## w-AlN:Gd with Gd at 33.3% of cation sites, (0001) film at -3% biaxial strain, one quasi-random Al32Gd16N48 cell
r2SCAN meta-GGA results
remark: not checked against measurements
piezoelectrically stiffened longitudinal sound velocity along the c axis: 7.20 km s⁻¹

## gaseous Pt(acac)⁻, triplet, anion of: (acetylacetonato)platinum
ωB97X-D3(BJ) results
Hirshfeld charge of the platinum atom: -0.40 e
q_Hirshfeld(acac): -0.60 e
integrated spin density on the Pt atom (Hirshfeld partitioning): 1.81
Hirshfeld spin population on the acetylacetonato ligand: 0.19

## gaseous W(vtms)(CO)5, vtms: vinyltrimethylsilane
PBE0-D3(BJ) results
minimum W-C distance from the central atom to a ligand: 1.994 Å
max. W-C bond length (central atom to ligand): 2.430 Å
IAO charge on the central W: 0.29 e
net Bader charge on the W center: 1.52 e

## underdense amorphous InGaZnO4 of density 5.53 g/cm³, Zn atom (bonded to 4 O; 3.45 Å from the defect) at an O vacancy (charge 0; the missing O was bonded to 1 Ga and 3 Zn; nearest metals Zn at 1.7 Å, Ga at 1.8 Å, Zn at 2.2 Å, Zn at 3.3 Å and Zn at 3.5 Å)
r2SCAN meta-GGA results
remark: not checked against measurements; a learned potential made the glass; with the core hole its sign may differ
initial-state contribution to the Zn 1s binding energy shift from the average over Zn atoms in the defect-free film: -0.07 eV
initial-state Zn 1s core-level binding energy shift relative to the same atom in the defect-free structure: -0.04 eV

## Nb2AlC MAX phase (P63/mmc)
TASK results
remark: not checked against measurements
combined area of the spin-up and spin-down Fermi surfaces: 22.8 Å⁻²
⟨v_F⟩: 6.60 ×10⁵ m/s
Fermi-level DOS per atom: 0.361 states/(eV atom)

## AsH3/RuAl(110), clean surface, coverage 1.00 per nm², intact
rev-vdW-DF2 results
remark: at best metastable, as a reacted form is lower in r2SCAN+rVV10
shortest As-Ru bond length between adsorbate and surface: 2.44 Å

## a-GaZnO (Ga:Zn = 1:5), Ga atom (bonded to 4 O; 3.02 Å from the defect) at interstitial H (charge +1; as a hydroxyl; nearest metals Zn at 2.3 Å, Zn at 2.4 Å, Zn at 2.5 Å, Zn at 2.7 Å and Zn at 3.0 Å)
HSE06 on r2SCAN geometries results
remark: such values missed their lab check; a learned potential made the glass
⁷¹Ga QCC (C_Q): -21.2 MHz

## w-GaN:Y with Y at 16.7% of cation sites, (0001) film at -1% biaxial strain, one quasi-random Ga40Y8N48 cell
DFT-LDA results
remark: not checked against measurements
static relative permittivity ε_r normal to c at constant strain: 10.67
static k value along c at fixed strain: 12.43

## second transition state in the aqueous cleavage of the Ge-S bond of Ge(OH)3-SGeH3 (a cluster model of sulfur-passivated germanium) by HF2⁻, 3 further explicit waters, etchant at 1 mol/L, associative path; at this point: Ge-S breaks
ωB97M-V/SMD//B3LYP-D4 results
Wiberg bond index of the Ge–S bond to the leaving group: 0.14
IAO partial charge of the central Ge: 1.78 e
IAO-derived partial atomic charge on the S being displaced: -0.80 e

## α-quartz silica, Si-site Mg, charge -1, spin 1/2, about C1 symmetry, nucleus: Si with 4 O at 1.56 to 1.64 Å, 3.65 Å from the atom with the most spin
PBEsol on HSE06 geometries results
remark: HSE06, which gave the structure, may spread the hole too far; the isotropic part lacks core polarization
isotropic HFCC of ²⁹Si: 4.09 MHz
anisotropic ²⁹Si hyperfine constant b (A∥ = a + 2b): -0.26 MHz

## an isolated pair of neutral H and Cu atoms, lowest electronic state found, relative to the separate atoms
scalar-relativistic ωB97M-V results
remark: not checked against measurements
interaction energy at a separation of 0.25 Å: 398.2 eV
interaction energy at a separation of 0.3 Å: 254.9 eV
interaction energy at a separation of 0.35 Å: 168.4 eV
interaction energy at a separation of 0.4 Å: 114.4 eV
interaction energy at a separation of 0.45 Å: 79.78 eV
interaction energy at a separation of 0.5 Å: 56.82 eV

## coherently strained Hf on TiN(111) with a full O monolayer where the next N layer would sit
r2SCAN+rVV10 results
remark: this method missed its lab check on wetting; an idealized termination
per-atom energy of deposited monolayer 1 relative to the unstrained bulk metal (negative if the film wets the substrate): 0.62 eV
incremental formation energy per atom of layer 2 vs. unstrained bulk metal: -0.14 eV
incremental formation energy per atom of layer 3 vs. unstrained bulk metal: 0.21 eV
first-monolayer wetting energy per unit area relative to the bulk metal (negative = wetting): 1.29 J/m²
E_b per atom at 1 ML vs. free atoms (positive = bound): 6.06 eV

## slab model of the orthorhombic Pca21 HfO2 (101) surface (free-standing, 8 cation layers), polar axis c, with 2 × (F⁻ added on the positive face and O replaced by F on the negative face) per 36 Å² cell
HSE06 on r2SCAN+rVV10 geometries results
remark: not checked against measurements
bulk energy of the parent phase with respect to monoclinic P21/c bulk: 72.4 meV per cation

## an isolated pair of neutral Zr and Cd atoms, lowest electronic state found, head-on collision, by centre-of-mass energy
scalar-relativistic LDA results
remark: not checked against measurements
internuclear separation at closest approach for E = 1 eV: 2.170 Å
internuclear separation at closest approach for E = 3 eV: 2.007 Å
internuclear separation at closest approach for E = 10 eV: 1.747 Å
internuclear separation at closest approach for E = 30 eV: 1.473 Å
internuclear separation at closest approach for E = 100 eV: 1.173 Å
internuclear separation at closest approach for E = 300 eV: 0.925 Å

## the reaction CHCHC* → CHC* + CH* on Si-terminated IrSi(011) (axes b < a < c)
r2SCAN+rVV10//rev-vdW-DF2 results
remark: not checked against measurements
ΔE_rxn (species adsorbed separately): 0.96 eV

## a-GaZnO (Ga:Zn = 1:1), Ga atom (bonded to 4 O; 2.25 Å from the defect) at interstitial H (charge -1; as H on metal; nearest metals Zn at 1.6 Å, Zn at 1.9 Å, Ga at 2.2 Å, Ga at 3.0 Å and Ga at 3.1 Å)
r2SCAN meta-GGA results
remark: such values missed their lab check; a learned potential made the glass; usually not the lowest form at this charge; the sign means little, as η is near 1
⁷¹Ga QCC (C_Q): -10.2 MHz
quadrupolar asymmetry parameter η_Q: 0.92

## MgO (Fm-3m), Nb on Mg's site, neutral, 3 unpaired electrons
r2SCAN + T-matrix and Boltzmann transport results
remark: this method missed its lab check; leaves out scattering by the defect's spin or reorientation
defect concentration for a 10% reduction in lattice thermal conductivity at 300 K: 2.4e+19 cm⁻³
defect concentration for a 50% reduction in lattice thermal conductivity at 300 K: 4.3e+20 cm⁻³

## the reaction cyclo[C(O)CH2CH2CHCHCH2CH2CH]* → cyclo[C(O)CH2CHCHCHCH2CH2CH]* + H* on Cu(111)
harmonic transition-state theory on RPBE//rev-vdW-DF2 results
log10(k_f/s⁻¹) at 200 °C: -2.0
log10(k_f/s⁻¹) at 300 °C: 0.5
log10(k_f/s⁻¹) at 400 °C: 2.3
log10 of the reverse rate coefficient in s⁻¹ per surface site at 300 °C, for unit coverages of the reacting species: 7.1

## Ta (Im-3m), Rh on Ta's site
r2SCAN meta-GGA results
remark: the same calculation in PBEsol missed its lab check
Ω_rel: -5.4 Å^3
strain derivative of the formation energy under tensile biaxial strain in the (110) plane: 66 meV/%
∂E_form/∂ε for [100] uniaxial loading with free lateral relaxation, tensile strain positive: 17 meV/%

## H-covered Si(111), reaction SiH4(g) + H* → SiH3* + H2(g) (exchange with a surface group; the molecule's Si atom gives one of its own H atoms to the leaving group, and takes the surface's) at a surface Si atom, 1.15 nm² cell
r2SCAN+rVV10 results
transition-state interatomic distance of the Si–Si bond made in the reaction: 4.10 Å
TS distance between the Si and H atoms that become bonded: 2.87 Å
transition-state interatomic distance of the H–H bond made in the reaction: 1.14 Å
TS bond length r(Si–H), shortest of 3 bonds broken in the reaction: 1.50 Å
TS bond length r(Si–H), longest of 3 bonds broken in the reaction: 1.65 Å
lower limit of the transition-state imaginary frequency: 1031 cm-1

## diamond (carbon), substitutional Se dopant, in its lowest form at each charge
DD-r2SCAN results
lowest principal value of the defect elastic dipole, q = +1, Fermi energy at the valence-band maximum (expansion positive): 22.8 eV
elastic dipole P_mid (intermediate eigenvalue, positive for outward expansion of the crystal), charge +1, E_F = VBM: 41.7 eV
largest principal elastic dipole component, q = +1, Fermi level referenced to and set at the VBM (positive sign for lattice dilation): 41.7 eV

## In2O3 (Ia-3) with Sb on 3.12% of the In sites (9.5×10²⁰ cm⁻³), periodic array of neutral dopants, site beside 6 O, at the undoped r2SCAN lattice, site symmetry -3, no spin-orbit coupling
HSE06 on r2SCAN geometries results
remark: this method missed its lab check; another form is close in energy, and other methods may prefer it; its carriers just fill a band of the ordered array, and might be free in a random alloy
calculated dopant-induced band-gap change ΔE_g between host-derived band edges: -0.347 eV

## pristine Al(111), intact adsorbed acetylacetone (enol), coverage 0.91 per nm²
r2SCAN on r2SCAN+rVV10 geometries results
work function with the adsorbate present: 3.71 eV

## wurtzite AlN with In on 16.7% of the cation sites, (0001) film at -3% biaxial strain, one quasi-random Al40In8N48 cell
r2SCAN+rVV10 results
(Z*_11 + Z*_22)/2 of Al, mean, with axis 3 along c: 2.55 e
average cc component of the Born effective charge tensor of Al: 2.68 e
(Z*_11 + Z*_22)/2 of In, mean, with axis 3 along c: 2.62 e
average cc component of the Born effective charge tensor of In: 2.81 e
(Z*_11 + Z*_22)/2 of N, mean, with axis 3 along c: -2.56 e
average cc component of the Born effective charge tensor of N: -2.70 e

## gas-phase ion-pair formation e⁻ + TaPhF4 → TaPhF3⁺ + F⁻ + e⁻
ωB97M-V//ωB97X-D3(BJ) results
remark: not checked against measurements
thermochemical onset at 0 K: 9.38 eV

## a-WO3 surface (4.1 OH nm⁻²) representing the native oxide of tungsten, reaction Mo(C6H6)2 → Mo(C6H6)* + C6H6, 1.46 nm² cell
r2SCAN+rVV10 results
remark: not checked against measurements; a structure isn't fully relaxed; may be too low, as electrons probably enter the slab's coarsely sampled conduction band; one patch of a glass that a learned potential made
ΔE, separated reactants → separated products: -0.72 eV

## substrate-free ZrO2 film 8 cation layers thick, cut parallel to the (110) plane of the monoclinic P21/c crystal, with 1 H2O taken up on each face per 39 Å² cell
LDA on r2SCAN+rVV10 geometries results
remark: not checked against measurements
ΔE vs. bulk m-phase (P21/c) and free H2O at 0 K: 208.2 meV per cation

## HfO2 (polar orthorhombic, Pca2_1) co-doped with Al on 3.12% and Gd on 3.12% of cation sites, with charge-compensating vacancies on 1.56% of the O sublattice, stress-free, one quasi-random Hf30AlGdO63 cell, lowest unconstrained path found for polarization reversal in 32 formula units
r2SCAN meta-GGA results
remark: not checked against measurements
ΔE_sw (switching barrier): 42.4 meV per formula unit

## gas-phase dissociation SiH(vinyl)⁻ → Si(vinyl)⁻ + H
ωB97M-V//ωB97X-D3(BJ) results
remark: not checked against measurements
energy change on dissociation at 0 K: 3.16 eV

## pair of neutral C and Ga atoms in vacuum, lowest electronic state found, relative to the separate atoms
scalar-relativistic Hartree-Fock results
remark: not checked against measurements
interaction energy at a separation of 1.5 Å: 1.471 eV
interaction energy at a separation of 1.6 Å: -0.220 eV

## O-covered TiN(111) (1 ML O in the sites the next N layer would occupy), 1/3 of the O carrying H, reaction OH* + BuPO3H2 → O2P(OH)Bu* + H2O (BuPO3H2 = butylphosphonic acid), 0.93 nm² cell, gas at 10 Pa
transition-state theory on r2SCAN+rVV10 results
remark: this method missed its lab check on sticking probabilities; from a constrained structure, not a true saddle; with estimated vibrations
k_B T² d ln k/dT for the reaction from the adsorbed state at 250 °C: 2.46 eV
log10 of the pre-exponential factor for the reaction from the adsorbed state in s⁻¹ at 250 °C: 11.3
lg(k/s⁻¹) for the reaction starting from the adsorbed state, 250 °C: -12.5
log10 of the probability of reaction per gas-surface collision at 250 °C: -16.7

## *HCOOH → *COOH + *H over Ir(211)
r2SCAN+rVV10//rev-vdW-DF2 results
remark: the same calculation in rev-vdW-DF2 missed its lab check; the saddle is mainly another motion than the bond's breaking
transition-state energy relative to the adsorbed reactant: 0.06 eV
apparent activation energy relative to the gas-phase reactant: -1.28 eV